DFT results

| Compound | Symmetry | Case | Method | DOS within ~0.4 eV of E_F [states/eV per atom] |
|---|---|---|---|---|
| Nb₂Ni₂GeSi | P4mm | titanium-on-niobium substitution (TiNb) (next to 4 Ge, 4 Nb, 4 Ni and 1 Si), 1 of 8 replaced | optB88-vdW | 0.739 |
| SrRuZnP | P4/nmm | neutral missing zinc atom (VZn), 32-atom supercell | r2SCAN meta-GGA | 0.438 |
| SrMg6Au4 | P-6m2 | - | WC | 0.432 |
| CuSbSnS4 | Imma | Ti substituting for Sn, 1 in 4 | DFT (PBEsol) | 0.263 |